First-principles data

At the r2SCAN level, CuTa2(P2O7)3 (No. 14) shows an energy separation to the next valence band of the same spin of 0.00 eV and an energy distance to the opposite-spin VBM of 0.76 eV.